First-principles data

| Formula | Symmetry | System | Theory | Result |
|---|---|---|---|---|
| Co2Pd | P-62m | (10-10) surface, 3.9 Å film | PBEsol+DMFT | largest lasting moment of a d shell in the paramagnet 1.816 μB; largest instantaneous moment of a d shell 1.949 μB |
| rhombohedral Ga₂In₂Sc₃N₇ | R3m | - | DFT-PBEsol | elastic constant C13 102.2 GPa; elastic constant C33 392.9 GPa; elastic constant C44 88.00 GPa; Poisson's ratio (Hill average) 0.285 |